Electrons in minrecordite (CaZnC₂O₆) was studied in HSE06 + SOC, where its Seebeck coefficient at 900 K (doping 1e+18 per cm³) equals -647 μV/K, its Seebeck coefficient at 900 K (doping 1e+19 per cm³) equals -449 μV/K, its Seebeck coefficient at 900 K (doping 1e+20 per cm³) equals -255 μV/K and its Seebeck coefficient at 900 K (doping 1e+21 per cm³) equals -92 μV/K.
Within HSE06 + SOC, electrons in WAlLaO₆ (#149) is found to have a Seebeck coefficient at 900 K (doping 1e+18 per cm³) of -684 μV/K, a Seebeck coefficient at 900 K (doping 1e+19 per cm³) of -486 μV/K, a Seebeck coefficient at 900 K (doping 1e+20 per cm³) of -291 μV/K and a Seebeck coefficient at 900 K (doping 1e+21 per cm³) of -121 μV/K.